Calculated properties

With r2SCAN, we obtain for a sheet of SnS (space group Cmc21) (1 layer) a conduction band minimum below the vacuum level of 3.03 eV. Experiment gives SnS (Pnma) an electron affinity of 3.65 eV (single crystal, 300 K, XPS and IPES).
Calculations on triclinic GaGeIn7P7 (space group #1) (distant dopant pair) with PBEsol (remark: doubtful) yield a net spin magnetization integrated over the cell of 0.107 μ_B and a largest on-site spin moment of 0.021 μ_B.
Calculations on orthorhombic Au2BiSn (space group #59) with v2-sregTM yield an electronic density of states near the Fermi level (within about 0.2 eV) of 0.412 states/eV per atom.
With WC, we obtain for the tetragonal RuTi3(110) surface (space group #123) (slab thickness = 8.6 Å) a work function Φ of 3.63 eV.
With HISS, we obtain for a neutral missing La atom in tetragonal Al4LaNb2 (space group #139) (28-atom supercell) an electronic density of states near the Fermi level (within about 0.4 eV) of 0.510 states/eV per atom.
With HSE03, we obtain for the (110) surface of CaSc4Ga5 (space group P4/mmm) (9.5 Å film) (remark: doubtful: it includes the strain energy of another functional's geometry) a γ_surf of 1.02 J/m2.
With HSE03, we obtain for the trigonal Mg2Pd3Sn(11-20) surface (space group #164) (slab thickness = 11.3 Å) a work function Φ of 4.26 eV.
With r²SCAN+SOC, we obtain for the tetragonal AgCuZn2(100) surface (space group #119) (slab thickness = 7.4 Å) a work function Φ of 4.27 eV.
Calculations on the tetragonal InPSr(100) surface (space group #129) (slab thickness = 8.6 Å) with HSE06 (remark: doubtful: it includes the strain energy of another functional's geometry) yield a γ_surf of 0.74 J/m2.
Calculations on an As atom occupying an O lattice site (site 2 of 6) in monoclinic O6Sc3Zr (space group #11) (1 out of 24) with r2SCAN yield a lattice constant a of 8.905 Å, a b lattice parameter of 3.176 Å, a c-axis lattice parameter of 8.680 Å, an average nearest-neighbor distance at the 4-coordinate dopant site of 2.505 Å and a relative change in volume per atom of 5.343 %.
Calculations on a S atom occupying a N lattice site in trigonal Mo3N6TiZr2 (space group #149) (1 out of 18) with PBEsol yield a substitutional energy of 1.42 eV.
Calculations on rhombohedral ordered Hf0.25Zr0.125Ti0.625N (space group #160) with PBEsol yield a lattice constant a of 3.066 Å and a c-axis lattice parameter of 59.86 Å.
Calculations on a neutral missing Sr atom in rhombohedral IrNiSrZn (space group #160) (32-atom supercell) with r2SCAN yield an electronic density of states near the Fermi level (within about 0.4 eV) of 0.651 states/eV per atom.
With PBEsol, we obtain for Mg3Nb2O7F (space group Cm) (far pair) a net spin magnetization integrated over the cell of 2 μ_B and a largest on-site spin moment of 0.379 μ_B.
Calculations on the hexagonal GdInPt2(10-10) surface (space group #194) (slab thickness = 11.8 Å) with HISS (remark: doubtful: it includes the strain energy of another functional's geometry) yield a γ_surf of 1.68 J/m2.
With OFR2, we obtain for a Ru atom occupying a Sb lattice site in rhombohedral Sb2SnTe4 (space group #166) (1 out of 8) (remark: doubtful: it includes the strain energy of another functional's geometry) a substitutional energy of 0.63 eV.
Calculations on a neutral Au-on-Sn antisite (next to 1 Ag, 2 Au and 3 Pd) in Pd2AuAgSn4 (space group P2/m) (32-atom cell, from the pure elements) with GAM (remark: doubtful: it includes the strain energy of another functional's geometry) yield a ΔEf of 0.55 eV.
Calculations on neutral vanadium on the Sr site in monoclinic AgO4SrV (space group #11) (28-site supercell, all Δμ = 0 relative to the elemental phases) with rMS-RPBEl (remark: doubtful: it includes the strain energy of another functional's geometry) yield a ΔEf of 3.10 eV.
With r²SCAN+SOC, we obtain for monoclinic Se3Ta2 (space group #11) an electronic density of states near the Fermi level (within about 0.2 eV) of 0.384 states/eV per atom.
With HSE06, we obtain for a Nb atom occupying a Ta lattice site in a sheet of HfS3SeTa (1 out of 6) a calculated largest eigenvalue gap in the neighborhood of the Fermi level of 0.371 eV.
With HSE06, we obtain for rhombohedral Ni2PdSi4 (space group #166) a calculated energy band gap of 0.00 eV.
With PET-OMat-S (machine-learned potential), we obtain for monoclinic Al3Ce2Ni2Si5 (space group #8) a bulk modulus K of 98 GPa.
Calculations on P substituting for S in Re2STe3 (space group P-1) (1 in 6) with rVV10 yield a calculated largest eigenvalue gap in the neighborhood of the Fermi level of 0.242 eV and a calculated E_gap (HOMO-LUMO) of 0.000 eV.
Calculations on a neutral Li interstitial in BaOsTeO6 (space group P312) (27-atom cell) with rSCAN yield a net spin magnetization integrated over the cell of 5 μ_B and a largest on-site spin moment of 1.374 μ_B.
Calculations on a two-dimensional structure of monoclinic SiTe (space group #5) (layer count 3) with rVV10 yield an ionization potential (IP) of 4.28 eV.
Calculations on a neutral H interstitial in monoclinic MgO7Zn6 (space group #8) (28-site supercell, all Δμ = 0 relative to the elemental phases) with PBEsol yield a ΔEf of 1.21 eV.
With PBEsol+SOC, we obtain for a neutral missing P atom in monoclinic BaO8P2Th (space group #15) (48-atom supercell) a net spin magnetization integrated over the cell of 1 μ_B, a largest on-site spin moment of 0.343 μ_B and a maximum on-site orbital magnetic moment (absolute value) of 0.001 μ_B.
Calculations on Sr2GeO4 (space group P21/c) with HSE06 yield an average distance d_avg from Ge to the 4 nearest atoms of 1.756 Å.
Calculations on the (001) surface of Ca2RhF8 (space group C2/m) (12.7 Å film) with SevenNet-l3i5 (machine-learned potential) yield a γ_surf of 0.37 J/m2.
Calculations on tetragonal FH2K2Rb (space group #139) with HSE06 yield a lattice constant a of 4.015 Å, a c-axis lattice parameter of 16.99 Å, a D_calc of 2.239 g cm⁻³, a ⟨dNN⟩ of 2.811 Å and a closest atom–atom distance of 2.800 Å.
With HSE06, we obtain for a F atom occupying a B lattice site in hexagonal B2Mn (space group #191) (1 out of 16) a net spin magnetization integrated over the cell of 1.249 μ_B and a largest on-site spin moment of 3.466 μ_B.
Calculations on monoclinic Ge4Ta3Zr2 (space group #14) with r²SCAN+SOC yield an electronic density of states near the Fermi level (within about 0.4 eV) of 0.349 states/eV per atom.